Computed values

Compound & Space group & Method & Cell volume per atom [Å3/atom] \\
\hline
monoclinic TiPd$_{3}$In & No. 12 & r2SCAN & 16.0 \\